With ωB97X-D3(BJ), we obtain for the transition state of the gas-phase ligand exchange Pt(CH3)2(CO)2 + SiCl(CH3)3 → Pt(CH3)Cl(CO)2 + Si(CH3)4 (singlet path) a r_Pt–C (breaking bond) of 2.13 Å, a MBO of the breaking Pt–C bond of 0.69, a r_Si–Cl (breaking bond) of 2.77 Å, a MBO of the breaking Si–Cl bond of 0.37, a r_Pt–Cl (forming bond) of 3.40 Å and a Mayer bond order (MBO) of the Pt–Cl bond being formed of 0.11.

With ωB97X-D3(BJ), we obtain for the gas-phase insertion Pt(CH3)3Cp + SiHCl → Pt(SiHClCH3)(CH3)2Cp a Pt···C distance for the cleaved bond in the product of 3.44 Å, a Mayer bond order (MBO) of the cleaved Pt–C bond in the product of 0.00, a d(Pt–Si) of the new bond in the product of 2.27 Å, a Mayer bond order between the newly bonded Pt and Si atoms in the product of 0.91, a d(Si–C) of the new bond in the product of 1.86 Å and a Mayer bond order between the newly bonded Si and C atoms in the product of 1.13.